Simulation summary

Calculations on NbW₃C₂N₂ [#25] with PW91 yield a DOS near E_F (about ±0.2 eV) of 0.209 states/eV per atom.
Calculations on BaCaTi2O6 [Fm-3m] (on the lattice of BaSrTi2O6) with BLYP yield a conduction-band effective mass of 0.57 mₑ.
Calculations on Zn₃GaN [#221] with AM05 yield a DOS near E_F (about ±0.2 eV) of 0.431 states/eV per atom.
With vdW-DF-cx, we obtain for Sr2HfTiO6 [Amm2] (remark: doubtful: it includes the strain energy of another functional's geometry) a ΔH_f of -3.7 eV atom⁻¹.
With r²SCAN, we obtain for Ca₂FeMoSb₄ [#115] (at 6 GPa) a calculated energy band gap of 0.0 eV.
With PBE, we obtain for Mg₂CdCaS₄ [#8] a conduction-band effective mass of 0.25 mₑ.
Calculations on zinc-blende ZnS [#216] (at 1.5 GPa) with PBE yield an ε(0) of 9. Experimentally, ZnS (cubic, F-43m) at ambient pressure has a static permittivity of 8.2 (single crystal, free (constant stress)).
Calculations on EuPd2Ga [Pnma] with PBE+U yield a largest atomic spin magnetic moment of 6.720 μ_B.
With PBEsol, we obtain for Cd₂MgS₃ [#156] (+2.4% biaxial strain in the (0001) plane) a unit cell dimension a of 4.185 Å, a c lattice constant of 9.765 Å, a mass density of 3.872 g cm⁻³, an average nearest-neighbour interatomic distance of 2.501 Å, a shortest Cd–neighbor distance in the first coordination shell of 2.534 Å and a maximum distance from Cd to its first-shell neighbors of 2.544 Å.
With PBE, we obtain for NaMgBO₃ [#15] (+0.5% uniaxial strain along [100]) a conduction-band effective mass of 0.46 mₑ.
With PBEsol, we obtain for Zr3N2O3 [Cmc21] (-2% biaxial strain in the (100) plane) a strain energy of 10.75 meV per atom and a mean biaxial stress (tension positive) of -5.996 GPa.
With optB88-vdW, we obtain for CuMg [Pm-3m] a calculated energy band gap of 0.0 eV.
With rev-vdW-DF2, we obtain for Ag₂PbSbI [#156] an elastic stiffness coefficient c13 of 26.78 GPa, an elastic stiffness coefficient c33 of 44.19 GPa, an elastic stiffness coefficient c44 of 3.66 GPa and a ν_H of 0.407.
Calculations on ZrSnGeSi₃N₈ [#160] with PBEsol yield a directionally averaged hole effective mass (harmonic mean) of 0.530 mₑ.
With GW (G0W0 from PBE), we obtain for In₂AlP₃ [#156] (on the lattice of In2AlAs3) a calculated energy band gap of 1.1 eV.
Calculations on Heusler TiCo₂Sn with LDA (remark: without LO-TO splitting) yield a highest Γ-point phonon frequency of 232 cm^-1.
With PBEsol, we obtain for Pt₂Ge [#194] (at 6 GPa) a volume per atom of 15 Å3/atom.
Calculations on CrNiTe₂ [#164] (+1.5% uniaxial strain along [11-20]) with PBE yield a DOS near E_F (about ±0.2 eV) of 0.652 states/eV per atom, an average Fermi velocity of 3.876 10⁵ m/s, a spin polarization near E_F of 34.53 %, a largest atomic spin magnetic moment of 2.666 μ_B, a strain energy of 1.257 meV per atom and a uniaxial tensile stress (negative in compression) of 1.097 GPa.
Calculations on ScInN₂ [#12] (-2.25% biaxial strain in the (001) plane) with r2SCANh yield a calculated energy band gap of 2.5 eV.
Calculations on SnSi₅C₆ [#156] (+1.5% biaxial strain in the (10-10) plane, other dimensions held) with GFN1-xTB (tight binding) yield a strain energy of 7.782 meV per atom and a mean biaxial stress (tension positive) of 6.925 GPa.
With PBE+D3(BJ), we obtain for WVSe₄ [#187] (on the lattice of WMoSe4) a DOS near E_F (about ±0.2 eV) of 0.234 states/eV per atom, a spin polarization near E_F of -26.76 % and a largest atomic spin magnetic moment of 0.834 μ_B.
With r²SCAN, we obtain for TiVO₄ [#8] (+2.4% biaxial strain in the (010) plane) a net spin moment of 0.2 μB/atom.
With LDA, we obtain for LiCu₃O₂ [#166] an elastic stiffness coefficient c33 of 127.3 GPa, an elastic stiffness coefficient c44 of 4.79 GPa, a ν_H of 0.478, a speed of sound (longitudinal, polycrystalline) of 4.780 km/s, an isotropic aggregate V_S of 0.988 km/s and a Debye temperature derived from elastic moduli of 147.5 K.
Calculations on Sc₅GaN₆ [#164] with r²SCAN yield a bulk elastic modulus of 216 GPa.
With revPBE, we obtain for Y2Sc5GaN8 [P4/mmm] (-2% biaxial strain in the (001) plane) (remark: doubtful: the gap is so narrow that the bands may be crossed or inverted) a calculated energy band gap of 0.1 eV.
Calculations on KCu₂TaSe₄ [#40] with WC yield a calculated minimum direct band gap of 1.730 eV.
With rSCAN, we obtain for Al₄HfGeSi₂O₁₄ [#8] a calculated energy band gap of 4.6 eV.
With PBEsol, we obtain for Pd₃Co₂NiSi₃ [#6] a net spin moment of 0.1 μB/atom.
With r²SCAN, we obtain for PtAuGe₂ [#58] (remark: doubtful: it includes the strain energy of another functional's geometry) a ΔH_f of -0.1 eV atom⁻¹.
Calculations on yavapaiite-type BaMoP₂O₈ (+2% uniaxial strain along [001], other dimensions held) with MACE-MPA-0 (machine-learned potential) yield a strain energy of 1.972 meV per atom and a uniaxial tensile stress (negative in compression) of 2.152 GPa.
Calculations on PdNiGe₂ [#31] (+0.5% uniaxial strain along [100]) with PBE yield a volume per atom of 16 Å3/atom.
Calculations on NaAuO [#67] with PBE yield a calculated energy band gap of 1.6 eV.